First-principles data

Within r²SCAN, Cu$_{4}$MgPt in F$\bar{4}$3m is found to have a bare Drude plasma energy of 5.71 eV, a localised surface plasmon Q factor (−ε$_{1}$/ε$_{2}$) for 633 nm light of 0.32, a solar absorptance of an opaque sample of 32 %, a visible light transmittance of a 10 nm film of 20 % and an average imaginary part of the interband relative permittivity (800–2500 nm) of 41.

Within r²SCAN, Hf$_{2}$S$_{2}$Se in Immm is found to have a bare Drude plasma energy of 4.84 eV, a lowest principal unscreened plasma frequency of 2.78 eV, a lowest plasmon energy ħω_pl of 2.21 eV, a width of the transparency window above the plasmon of 0.16 eV, a solar absorptance of an opaque sample of 49 % and a visible light transmittance of a 10 nm film of 59 %.